Formula; Symmetry; System; Theory; Remark; Result
low-density amorphous InGaZnO₄ (4.75 g/cm³); -; "Ga atom (bonded to 4 O; 3.60 Å from the defect) at an O vacancy holding one H (charge -1; as H on metal; the missing O was bonded to 2 In and 1 Zn; nearest metals In at 2.1 Å, In at 2.1 Å, Zn at 2.2 Å, Zn at 2.7 Å and Zn at 3.6 Å)"; r2SCAN meta-GGA; "such values missed their lab check; a learned potential made the glass; metals trap two of the electrons, and in HSE06 such forms are almost never as stable as charge +1"; "C_Q(⁷¹Ga) 21.4 MHz; quadrupolar asymmetry 0.83"
non-crystalline Ga-Zn oxide of metal composition Ga:Zn = 2:1; -; "O atom (bonded to 1 Ga and 2 Zn; 3.25 Å from the defect) at an O vacancy (charge +2; the missing O was bonded to 1 Ga and 2 Zn; nearest metals Ga at 1.9 Å, Zn at 2.9 Å, Ga at 2.9 Å, Zn at 3.0 Å and Zn at 3.1 Å)"; r2SCAN meta-GGA; "not checked against measurements; a learned potential made the glass; without the cell's charged background, about 0.2 eV higher per unit of positive charge; with the core hole its sign may differ"; "O 1s XPS binding energy shift (initial-state approximation) referenced to the mean of all O sites in the defect-free film 0.02 eV; initial-state ΔBE(O 1s) vs. the same atom without the defect 0.45 eV"
gaseous AlH3(OMe2); -; name: (dimethyl ether)trihydridoaluminium; ωB97M-V without VV10//ωB97X-D3(BJ); not checked against measurements; electronic contribution to the mean static polarizability 9.59 Å³
amorphous HfO₂ surface bearing 6.7 OH groups per nm²; -; trimethoxy(propyl)silane adsorbed, 1.19 nm² cell; transition-state theory on ωB97M-V//r2SCAN+rVV10; "not checked against measurements; one patch of a glass that a learned potential made"; "k_B T² d ln k_des/dT for molecular desorption at 250 °C 1.55 eV; log10 of the molecular desorption rate constant in s⁻¹ at 150 °C 2.2; log10 of the molecular desorption rate constant in s⁻¹ at 250 °C 5.7; log10 of the molecular desorption rate constant in s⁻¹ at 350 °C 8.1; log10 of the molecular desorption rate constant in s⁻¹ at 450 °C 9.8"
clean (111) surface of platinum; -; "reaction BuPO3H2 → C4H10O3P* + H* (by C-H scission; BuPO3H2 = butylphosphonic acid), 1.07 nm² cell"; r2SCAN+rVV10; "this method missed its lab check on barriers; its electronic state is in doubt"; "activation barrier from the adsorbed state 0.88 eV; transition-state energy referenced to the reactants at infinite separation -0.76 eV"
amorphous In-Zn oxide (In:Zn = 1:3); -; "O atom (bonded to 2 In and 2 Zn; 3.69 Å from the defect) at interstitial H (charge +1; as a hydroxyl; nearest metals Zn at 2.4 Å, Zn at 2.4 Å, Zn at 2.5 Å, Zn at 2.9 Å and Zn at 2.9 Å)"; HSE06 on r2SCAN geometries; "such values missed their lab check; a learned potential made the glass"; NQCC C_Q for ¹⁷O 2.76 MHz
N-covered Mo(100) at a coverage of 15.2 N atoms/nm², starting from the clean surface; -; reaction N(g) → N(surface), 0.79 nm² cell; r2SCAN+rVV10; "this method missed its lab check; a rebuilt layer, which a real surface needn't reach; r2SCAN+rVV10's magnetism here may be an artefact"; integral reaction energy at this coverage, averaged from zero coverage -6.39 eV
RuAl; Pm-3m; free-standing 1.9 nm thick (110) film, 9 atomic layers, with 7.9 N atoms/nm² adsorbed in an ordered layer on the top face; r2SCAN meta-GGA; -; "N height above the topmost atom of the film 1.00 Å; shortest N(ads)–Al interatomic distance 1.89 Å; shortest N(ads)–Ru interatomic distance 1.92 Å"
clean (110) surface of tungsten; -; "tetrakis(dimethylamido)hafnium adsorbed on a full inhibitor layer of pyridine (bound by pyridine → C5H4N* + ½ H2; 4.7 per nm²), 1.48 nm² cell"; optB88-vdW//r2SCAN+rVV10; not checked against measurements; E_ads of the molecule (negative = bound) -0.85 eV
amorphous SiO₂ surface bearing 4.1 OH per square nanometer; -; "etch step (*O)2SiF2 + H(g) → (*O)SiF2• + *OH (H• breaking the Si-O back bond, from the O side; once the site has reacted with 1 HF), at a site with one Si that starts bonded to F at 1.57, F at 1.58, O at 1.60 and O at 1.61 Å, whose 1.61 Å bond breaks, 1.45 nm² cell"; rev-vdW-DF2//r2SCAN+rVV10; "not checked against measurements; one patch of a glass that a learned potential made; one site of one small amorphous model; the surface is metastable, as it has a lower form"; "E_ads = E(surface + reactant) − E(surface) − E(reactant) -0.04 eV; reaction energy from separated reactants to product 0.11 eV"
cubic Y₂O₃; -; niobium dopant on an yttrium site, on the 8a site with 6 O neighbours at a mean 2.28 Å; DD-RSH-CAM; "less sure for a partly filled d or f shell; the host's gap may be too wide"; "transition level ε(+2/+1) measured from the VBM 4.46 eV; transition level ε(+2/+1) measured down from the CBM 2.62 eV; transition level ε(+1/0) measured from the VBM 5.43 eV; transition level ε(+1/0) measured down from the CBM 1.66 eV; transition level ε(0/-1) measured from the VBM 6.05 eV; transition level ε(0/-1) measured down from the CBM 1.03 eV"
the reaction Cu(dmap)2(g) → Cu(s) + 2 CH3N(CH3)CH2C(CH3)O(g) + H2(g); -; dmap: 1-dimethylamino-2-propoxide; ωB97M(2) with measured sublimation enthalpies; the same calculation in ωB97M-V missed its lab check; enthalpy of reaction at 298 K 0.35 eV
dissociative ionization of gaseous MoCl₅ into MoCl₄ + Cl⁺ + 2 e⁻ by electron impact; -; -; ωB97M-V//ωB97X-D3(BJ); not checked against measurements; 0 K thermochemical threshold energy 14.67 eV
gas-phase reaction Sn(tBu)(NMe2)3 + H2O → Sn(NMe2)3(OH) + isobutane; -; -; r2SCAN-D4//PBE0-D3(BJ); "not checked against measurements; the barrier from the reactants' complex may be much higher"; enthalpy of activation, ΔH‡, at T = 298 K for a single step, with separated reactants as the zero of enthalpy 125.2 kJ mol⁻¹
clean InP (110); -; neutral Zn atom on In's site, 1.47 nm² cell; r2SCAN+rVV10; -; "mean Zn–host bond length ⟨d⟩ at a site in the outermost atomic layer 2.33 Å; avg. Zn-host bond length (Zn in atomic layer 2) 2.38 Å; average bond distance ⟨r⟩ to the surrounding host atoms for Zn in the third atomic plane 2.40 Å; mean length of the Zn atom's bonds to the host (in the fourth atomic layer) 2.40 Å; mean distance from zinc in the sixth atomic layer to its bonded host neighbours 2.40 Å"
amorphous Si₂₈B₂₄N₅₄C₈H₁₀ cell representing SiBCN with 8 at.% H; -; over 5 cells of 124 atoms; r2SCAN+rVV10; the glass is a bond-switching model; density 2.39 g/cm³